Crystal	Space group	System	Functional	Remark	Result
Ge	Fd-3m, #227	ordered alloy with oxygen at a site fraction x = 1/16 on the germanium sublattice, Ge15O, Imm2, net charge 0, tensile axis [111], other σij = 0	r²SCAN	the cell distorts with no load, and only one orientation of that was followed	true tensile stress at 1% strain 1.18 GPa; true tensile stress at 2.5% strain 2.82 GPa; true tensile stress at 5% strain 5.29 GPa; true tensile stress at 7.5% strain 7.48 GPa; true tensile stress at 10% strain 9.03 GPa; true tensile stress at 12.5% strain 10.2 GPa
HfZrO4	Pc, #7	Y-Y pair (YZr–YZr), polar orthorhombic phase, Hf and Zr in alternate (001) planes, charge -1, spin 1/2, about C1 symmetry, nucleus: O with 2 Hf at 2.09 to 2.12 Å and 1 Zr at 2.22 Å, 2.71 Å from the atom with the most spin	DD-PBE0 on HSE06 geometries	this charge is never the stable one	¹⁷O A_iso -8.06 MHz; uniaxial hyperfine constant b of the oxygen-17 nucleus (A∥ = a + 2b) -9.66 MHz; quadrupolar coupling constant χ of oxygen-17 0.84 MHz; net spin within the atom's Voronoi cell 0.055 electrons
gas-phase dissociative electron attachment e⁻ + PtCp2 → PtCp + Cp⁻	-	-	B2GP-PLYP-D3(BJ)//ωB97X-D3(BJ)	not checked against measurements	0 K thermochemical threshold energy 1.89 eV
lone Co adatom at a square-microfaceted A step on Re(0001)	-	-	r2SCAN+rVV10	this method missed its lab check on barriers; functionals disagree on its spin	hop barrier on the terrace at the top of the step 0.260 eV; migration barrier along the step bottom, by hopping 0.785 eV; activation energy for hopping down over the step edge, starting at the upper edge 0.484 eV; Schwoebel barrier for hopping over the step edge (descent saddle less terrace saddle) 0.410 eV; exchange barrier for interlayer transport down the step, measured from the upper-edge site 0.553 eV; ESB for descent by exchange (descent transition state relative to terrace transition state) 0.479 eV
HfO2-covered Si(001)	-	O atom (bonded to 3 Hf at 2.00 to 2.17 Å; 3.5 Å from the defect's centre; 2.9 Å into the amorphous HfO2 from the interface) at an O vacancy with added H (charge +3; 0.5 Å into the amorphous HfO2 from the interface) in a stack	HSE06	one small model of the interface; includes a wider rearrangement of the stack; atoms move off their sites; the passivant doesn't stay bonded at the defect	net charge on O from ground-state IAO population analysis -0.75 e
α-Al2O3	R-3c, #167	As at the Al position (AsAl), net spin moment: 1 μB for charge -3, 0 μB for charge -4, metastable defect configuration for charge -4	r²SCAN	one charge is never the lowest (negative U); an unsure charge correction; such energies were too low in their lab check	optical ionization energy (vertical) for electron detrapping from charge -4 2.20 eV; vertical emission energy for recombination of a valence band hole with the defect in charge state -4 4.95 eV
α-cristobalite SiO2(101) surface with 4.9 single silanol groups per nm²	-	band of the bend of SeH bonded to Hf (mixed with the torsion of OH bonded to Si; one mode per cell) at the reacting site after the step O-HfCl3* + H2Se → O-HfCl2(SeH)* + HCl (earlier: HfCl4 binds at O-H and loses Cl as HCl), cell covering 1.6 square nanometres	rev-vdW-DF2	not checked against measurements; the product may have lower forms; less sure, as it couples to atoms that were held	infrared band strength per cell for out-of-plane polarisation 1.0 km/mol
VN	P-6m2, #187	vacancy-mediated migration of Rh, substitutional on the N site, paired with V_N	r²SCAN	-	net Bader charge of the Rh atom in the transition state -0.83 e; Rh magnetic moment at the saddle point 0 μB; V_rel (saddle point) 17.6 Å3; shortest Rh-V interatomic distance at the saddle point 2.15 Å; shortest Rh-N interatomic distance at the saddle point 2.28 Å
YAG (Y3Al5O12)	Ia-3d, #230	Cr at the Y position (CrY)	DD-RSH-CAM	this method missed its lab check on levels	zero-phonon line for hole capture in charge state -1 4.73 eV; Franck–Condon shift for hole capture at charge -1 1.89 eV; mean phonon energy of the q → q + 1 hole-capture transition with q = -1 51 meV; lower bound on the HR factor for hole capture at charge -1 36.9; classical activation energy for non-radiative capture of a hole by the defect with charge -1 1.07 eV; emission maximum assuming radiative hole capture by a center of charge -1 2.84 eV
gas-phase ligand metathesis Mo(N(CH3)2)4 + Al(CH3)3 → Mo(N(CH3)2)3(CH3) + Al(N(CH3)2)(CH3)2	-	-	PBE0-D3(BJ)//ωB97X-D3(BJ)	not checked against measurements; the saddle lies below the separated products	ΔH‡(298 K) relative to separated reactants on the singlet surface 2.4 kJ mol⁻¹
Ni	Fm-3m	free-standing 0.49 nm thick (110) film, 4 atomic layers	PBEsol	this method missed its lab check on elements' work functions	electron work function 4.56 eV
polar orthorhombic (Pca21) HfO2 with La on 3.12% of the cation sites and H on 1.56% of the anion sites	-	stress-free, one quasi-random Hf31LaO63H cell, uniform polarization reversal through the tetragonal structure	r2SCAN+rVV10	this method missed its lab check; real films switch at far lower fields	Ec (intrinsic, max. path slope, forward) 18.8 MV/cm; theoretical intrinsic coercivity from the steepest slope of the polarization-reversal path, backward 17.0 MV/cm
bilayer of MoSiGeN4 (N-Si-N-Mo-N-Ge-N from the bottom) in AbBcBbA BaAcAaB stacking	-	stacking listed bottom to top, anions in uppercase	optB86b-vdW	not checked against measurements	distance from the top atomic plane of the lower layer to the bottom atomic plane of the upper layer 2.830 Å; change in electrostatic potential from the bottom vacuum to the top vacuum -1125.9 mV; ω_shear (rigid layers) 22.5 cm^-1; interlayer breathing frequency ωLB in the rigid-layer model 31.7 cm^-1
W	Im-3m, #229	Cl adatom on the (110) surface, (5 4 -1) vicinal slab, no reconstruction, steps ∥ [1-11], terraces 11.6 Å across, 1 Cl/8.2 Å of step, mid-terrace adsorption with 2-fold bonding to terrace W	PBEsol	-	height relative to the unrelaxed terrace 2.03 Å; nearest Cl–W separation 2.46 Å
Ta(110) (clean surface)	-	surface Ta atom (bonded to H and 10 Ta, and to C of the adsorbate; level with the adsorbate-free surface's top heavy atom; one of 2 alike) beside the adsorbed product of the step GaMe3 → GaMe2* + Me*, adsorbate coverage of 0.81 per nm²	r2SCAN+rVV10	the product may have lower forms	r(Ta-H) 2.31 Å; smallest bonded Ta–Ta distance 2.77 Å; d_max(Ta–Ta) 3.35 Å; r(Ta_surf–C_ads) 2.39 Å
added Sr atom in a-SiBCN (8% H)	-	charge state q = +2, electron chemical potential at midgap, average over the cells' most stable sites	PBEsol on r2SCAN geometries	not checked against measurements; the glass is a bond-switching model; the guest binds to a flaw of the glass in some cells; the glass settled further in some cells	incorporation energy with respect to bulk Sr -1.97 eV; solution energy (atomic Sr reference) -3.78 eV